DFT results

We ran r²SCAN molecular dynamics on the recoil ejection of SiCl from the surface of Si(100)-(2×1), with one H on each dimer atom, then modified (H replaced by Cl: 3.4 per nm²) (kick along the outward normal to the group SiCl as a whole, which has 3 Si-Si bonds to the surface and whose Si lies 1.96 Å below the highest atom, 1.18 nm² cell at 0 K, one trajectory after a recoil of 10.13 eV) and found that its magnetic moment summed over the atomic spheres of the SiCl at 111.6 fs is 0.18 μB and its magnetic moment summed over the atomic spheres of the SiCl at 140.2 fs is 0.27 μB.